Computed values

Crystal & Case & Method & Remark & Mean C-Cu bond length to the surface [Å] & Mean O-Cu bond length to the surface [Å] & Mean Bader (QTAIM) charge of a molecule's largest adsorbed fragment [e] & Dipole moment change per cell with respect to the uninhibited surface (positive end outward = positive) [e Å] \\
\hline
bare Cu(111) & full inhibitor layer of acetone (bound by acetone → C3H5O* + ½ H2), 1.48 nm² cell, 4.7 molecules per nm² & r2SCAN+rVV10 & the full layer is unfavourable at 200 °C and 100 Pa & 2.21 & 2.08 & -0.52 & 1.45 \\